First-principles data

| formula | symmetry | method | result | observed |
|---|---|---|---|---|
| cubic YRu4P12 | Im-3, #204 | r²SCAN | bulk modulus K 175 GPa | bulk modulus = 183 GPa (filled skutterudite) |
| monoclinic Rb3Np2VS6 | C2/m, #12 | HSE06 | theoretical VBM–CBM gap 1.22 eV | - |